First-principles data

| crystal | method | remark | log10(k_1/s⁻¹), forward step, T = 200 °C | log10(k_1/s⁻¹), forward step, T = 300 °C | log10(k_1/s⁻¹), forward step, T = 400 °C |
|---|---|---|---|---|---|
| the reaction C6H6* → cyclo[CCHCHCHCHCH]* + H* on Si-terminated tetragonal MoSi2(112) | harmonic transition-state theory on RPBE//rev-vdW-DF2 | the reactant is unbound in this method, so this means little | 6.5 | 7.9 | 8.9 |